Calculated properties

r²SCAN predicts that KEuVO$_4$ in #63 has a depth of the other spin channel's band edge below the valence band maximum of 3.79 eV and a fully spin-polarised energy range at the bottom of the conduction band of 0.43 eV.
r²SCAN predicts that RbCuNpS$_3$ in #63 has a depth of the other spin channel's band edge below the valence band maximum of 0.24 eV and a fully spin-polarised energy range at the bottom of the conduction band of 0.67 eV.